Simulation summary

MACE-MPA-0 (machine-learned potential) predicts that Ga2In3N5 (R3m) has a GH of 54.49 GPa, an aggregate Young's modulus Y (VRH) of 142.0 GPa, a C11 of 203.1 GPa, a C12 of 78.20 GPa, a C13 of 69.79 GPa and a C33 of 243.7 GPa.
DFT (PBEsol) gives GeSi3 (P2/m) a GH of 59.23 GPa, an aggregate Young's modulus Y (VRH) of 145.0 GPa, a Poisson's ratio from the Hill-averaged bulk and shear moduli of 0.224, a Vickers hardness (empirical model) of 8.944 GPa and a speed of sound (longitudinal, polycrystalline) of 7.268 km s⁻¹.
SevenNet-l3i5+D3(BJ) (machine-learned potential) predicts that Zn2TiPbO6 (zinc titanium lead oxide) (R3, no. 146) has a GH of 56.75 GPa, an aggregate Young's modulus Y (VRH) of 152.6 GPa, a C11 of 266.7 GPa, a C12 of 143.8 GPa, a C13 of 112.4 GPa and a C33 of 215.2 GPa.
MACE-MPA-0 (machine-learned potential) gives CaScNi2Ga2 (P-3m1) a GH of 35.14 GPa, an aggregate Young's modulus Y (VRH) of 89.38 GPa, a C11 of 137.8 GPa, a C12 of 57.89 GPa, a C13 of 30.66 GPa and a C33 of 93.42 GPa.
MACE-MPA-0 (machine-learned potential) gives Al5P3As2 (C2, no. 5) a GH of 41.95 GPa, an aggregate Young's modulus Y (VRH) of 109.4 GPa, a Poisson's ratio from the Hill-averaged bulk and shear moduli of 0.304, a Vickers hardness (empirical model) of 6.334 GPa, a speed of sound (longitudinal, polycrystalline) of 7.171 km s⁻¹ and a transverse elastic wave velocity in the polycrystal of 3.808 km s⁻¹.
PET-OMat-S (machine-learned potential) predicts that InAl2NSb2 (Cm) has a GH of 19.61 GPa, an aggregate Young's modulus Y (VRH) of 49.88 GPa, a Poisson's ratio from the Hill-averaged bulk and shear moduli of 0.272, a speed of sound (longitudinal, polycrystalline) of 3.543 km s⁻¹, a transverse elastic wave velocity in the polycrystal of 1.984 km s⁻¹ and an elastic Debye temperature θD of 228.9 K.
DFT (PBEsol) gives KSbTe2 (R-3m) a GH of 16.48 GPa, an aggregate Young's modulus Y (VRH) of 41.61 GPa, a C11 of 55.04 GPa, a C12 of 14.48 GPa and a C13 of 19.62 GPa.
DFT (PBEsol) predicts that Ti3N4 (C2/m) has a GH of 141.7 GPa, an aggregate Young's modulus Y (VRH) of 351.2 GPa, a Poisson's ratio from the Hill-averaged bulk and shear moduli of 0.240, a speed of sound (longitudinal, polycrystalline) of 9.549 km s⁻¹ and a transverse elastic wave velocity in the polycrystal of 5.587 km s⁻¹.
PET-OMat-S (machine-learned potential) gives intermetallic CaTaIr2Al (I-4m2, no. 119) a GH of 41.24 GPa, an aggregate Young's modulus Y (VRH) of 112.3 GPa, a C11 of 169.6 GPa, a C12 of 111.5 GPa, a C13 of 111.3 GPa and a C33 of 221.2 GPa.
GFN1-xTB (tight binding) gives Ga6As5Sb (P3m1, no. 156) a GH of 25.52 GPa, an aggregate Young's modulus Y (VRH) of 66.50 GPa, a C11 of 90.32 GPa, a C12 of 45.16 GPa, a C13 of 29.15 GPa and a C33 of 118.9 GPa.
SevenNet-l3i5 (machine-learned potential) gives ZnCdSi2Sb2P2 (C2, no. 5) a GH of 21.81 GPa, an aggregate Young's modulus Y (VRH) of 58.13 GPa, a highest Gamma-point phonon wavenumber of the calculated cell of 424.3 cm-1, a ΔE_mix vs. I-4 CdZnSi2P4 and I-4 CdZnSi2Sb4 of 44.96 meV atom⁻¹, a Poisson's ratio from the Hill-averaged bulk and shear moduli of 0.333 and a speed of sound (longitudinal, polycrystalline) of 4.368 km s⁻¹.
MACE-MPA-0 (machine-learned potential) predicts that Pd2GeSi (Fm-3m, no. 225) has a GH of 4.36 GPa, an aggregate Young's modulus Y (VRH) of 12.94 GPa, a C11 of 141.6 GPa, a C12 of 119.7 GPa, a C44 of 2.09 GPa and a Poisson's ratio from the Hill-averaged bulk and shear moduli of 0.483.
PET-OMat-S (machine-learned potential) gives intermetallic Ta4CuNiAl4 (Amm2, no. 38) a GH of 68.08 GPa, an aggregate Young's modulus Y (VRH) of 178.8 GPa, a Poisson's ratio from the Hill-averaged bulk and shear moduli of 0.313, a speed of sound (longitudinal, polycrystalline) of 4.942 km s⁻¹, a transverse elastic wave velocity in the polycrystal of 2.579 km s⁻¹ and an elastic Debye temperature θD of 344.7 K.
PET-MAD-S 1.6+D3(BJ) (machine-learned potential) predicts that BeHg3SeTe3 (Pmm2, no. 25) has a GH of 16.69 GPa, an aggregate Young's modulus Y (VRH) of 44.75 GPa, a Poisson's ratio from the Hill-averaged bulk and shear moduli of 0.340, a speed of sound (longitudinal, polycrystalline) of 3.042 km s⁻¹, a transverse elastic wave velocity in the polycrystal of 1.496 km s⁻¹ and an elastic Debye temperature θD of 161.2 K.
MACE-MPA-0 (machine-learned potential) gives Zr2InS4 (zirconium indium sulfide) (P2/m, no. 10) a GH of 19.90 GPa, an aggregate Young's modulus Y (VRH) of 47.84 GPa, a Poisson's ratio from the Hill-averaged bulk and shear moduli of 0.202, a speed of sound (longitudinal, polycrystalline) of 3.721 km s⁻¹, a transverse elastic wave velocity in the polycrystal of 2.274 km s⁻¹ and an elastic Debye temperature θD of 251.6 K.
SevenNet-l3i5 (machine-learned potential) predicts that Lu4O4HF3 (Pm, no. 6) has a GH of 60.96 GPa, an aggregate Young's modulus Y (VRH) of 159.4 GPa, a highest Gamma-point phonon wavenumber of the calculated cell of 1046 cm-1, a ΔE_mix vs. R-3m LuOH and R-3m LuOF of 25.73 meV atom⁻¹, a Poisson's ratio from the Hill-averaged bulk and shear moduli of 0.307 and a speed of sound (longitudinal, polycrystalline) of 4.877 km s⁻¹.
SevenNet-0 (machine-learned potential) gives Li2HgPbO4 (I-42m) (remark: doubtful: it relaxed to a cell whose proportions differ from the given one's by over 8%) a GH of 19.75 GPa, an aggregate Young's modulus Y (VRH) of 52.98 GPa, a C11 of 94.76 GPa, a C12 of 56.77 GPa, a C13 of 50.54 GPa and a C33 of 49.71 GPa.
DFT (PBEsol) gives AlKSe2O8 (C2/m, no. 12) a GH of 23.58 GPa, an aggregate Young's modulus Y (VRH) of 58.01 GPa, a Poisson's ratio from the Hill-averaged bulk and shear moduli of 0.230, a speed of sound (longitudinal, polycrystalline) of 4.454 km s⁻¹ and a transverse elastic wave velocity in the polycrystal of 2.637 km s⁻¹.
EAM (force field) predicts that intermetallic TiAgAl5 (P4/mmm, no. 123) has a GH of 25.96 GPa, an aggregate Young's modulus Y (VRH) of 70.72 GPa, a C11 of 107.8 GPa, a C12 of 71.42 GPa, a C13 of 74.96 GPa and a C33 of 112.5 GPa.
DFT (PBEsol) predicts that K2Rb2OBr2 (I4/mmm, no. 139) has a GH of 8.29 GPa, an aggregate Young's modulus Y (VRH) of 21.28 GPa, a C11 of 36.93 GPa, a C12 of 7.19 GPa and a C13 of 7.09 GPa.
PET-OMAD-S (machine-learned potential) predicts that La2Ge2S (R-3m) has a GH of 16.44 GPa, an aggregate Young's modulus Y (VRH) of 45.92 GPa, a C11 of 96.15 GPa, a C12 of 71.08 GPa, a C13 of 58.92 GPa and a C33 of 96.53 GPa.
MACE-MPA-0 (machine-learned potential) gives Na2TiCrSe4 (P2/m) a GH of 25.69 GPa, an aggregate Young's modulus Y (VRH) of 64.63 GPa, a Poisson's ratio from the Hill-averaged bulk and shear moduli of 0.258, a speed of sound (longitudinal, polycrystalline) of 4.203 km s⁻¹, a transverse elastic wave velocity in the polycrystal of 2.401 km s⁻¹ and an elastic Debye temperature θD of 285.6 K.
PET-OMat-S (machine-learned potential) gives TaW2MoP4 (tantalum tungsten molybdenum phosphide) (P-6m2, no. 187) a GH of 140.7 GPa, an aggregate Young's modulus Y (VRH) of 346.9 GPa, a C11 of 334.9 GPa, a C12 of 118.3 GPa, a C13 of 143.4 GPa and a C33 of 507.9 GPa.
PET-MAD-S 1.6 (machine-learned potential) predicts that KIrS2 (P-3m1) has a GH of 34.45 GPa, an aggregate Young's modulus Y (VRH) of 88.57 GPa, a C11 of 135.1 GPa, a C12 of 48.29 GPa, a C13 of 39.94 GPa and a C33 of 101.0 GPa.
DFT (PBEsol) predicts that ZnPb2SnSeTe3 (Pm, no. 6) has a GH of 17.69 GPa, an aggregate Young's modulus Y (VRH) of 44.92 GPa, a highest Gamma-point phonon wavenumber of the calculated cell of 154.0 cm-1, a ΔE_mix vs. Amm2 Pb3ZnSeTe3 and Amm2 Sn3ZnSeTe3 of -0.801 meV atom⁻¹, a Poisson's ratio from the Hill-averaged bulk and shear moduli of 0.270 and a speed of sound (longitudinal, polycrystalline) of 2.787 km s⁻¹.
PET-OMAD-S (machine-learned potential) predicts that L12 Al3Ta has a GH of 41.24 GPa, an aggregate Young's modulus Y (VRH) of 111.1 GPa, a C11 of 146.4 GPa, a C12 of 108.4 GPa, a C44 of 68.76 GPa and a Poisson's ratio from the Hill-averaged bulk and shear moduli of 0.347.
MACE-MPA-0 (machine-learned potential) predicts that Ga5AlSb6 (gallium aluminum antimonide) (R3, no. 146) has a GH of 26.33 GPa, an aggregate Young's modulus Y (VRH) of 67.26 GPa, a C11 of 86.71 GPa, a C12 of 36.51 GPa, a C13 of 26.19 GPa and a C33 of 102.3 GPa.
PET-OMAD-S (machine-learned potential) gives intermetallic TiNb2Al9 (P-3m1, no. 164) a GH of 52.78 GPa, an aggregate Young's modulus Y (VRH) of 136.4 GPa, a highest Gamma-point phonon wavenumber of the calculated cell of 330.8 cm-1, a ΔE_mix vs. Pm-3m TiAl3 and Pm-3m NbAl3 of -4.103 meV atom⁻¹, a Poisson's ratio from the Hill-averaged bulk and shear moduli of 0.292 and a speed of sound (longitudinal, polycrystalline) of 6.503 km s⁻¹.
MACE-MPA-0 (machine-learned potential) gives intermetallic ScIrRhGa (F-43m, no. 216) a GH of 73.83 GPa, an aggregate Young's modulus Y (VRH) of 196.0 GPa, a C11 of 252.3 GPa, a C12 of 157.7 GPa, a C44 of 99.51 GPa and a Poisson's ratio from the Hill-averaged bulk and shear moduli of 0.327.
MACE-MPA-0 (machine-learned potential) gives intermetallic Zr6ZnAg (Pm-3, no. 200) a GH of 38.06 GPa, an aggregate Young's modulus Y (VRH) of 100.4 GPa, a C11 of 157.6 GPa, a C12 of 59.63 GPa, a C44 of 32.13 GPa and a Poisson's ratio from the Hill-averaged bulk and shear moduli of 0.319.
PET-OMat-S (machine-learned potential) gives Ru2CuPtO8 (Immm) a GH of 82.30 GPa, an aggregate Young's modulus Y (VRH) of 217.4 GPa, a Poisson's ratio from the Hill-averaged bulk and shear moduli of 0.321, a speed of sound (longitudinal, polycrystalline) of 6.404 km s⁻¹, a transverse elastic wave velocity in the polycrystal of 3.289 km s⁻¹ and an elastic Debye temperature θD of 497.6 K.
DFT (PBEsol) gives Hg3Zn3Se5Te (P3m1, no. 156) a GH of 18.18 GPa, an aggregate Young's modulus Y (VRH) of 49.00 GPa, a C11 of 78.22 GPa, a C12 of 38.47 GPa, a C13 of 38.23 GPa and a C33 of 97.60 GPa.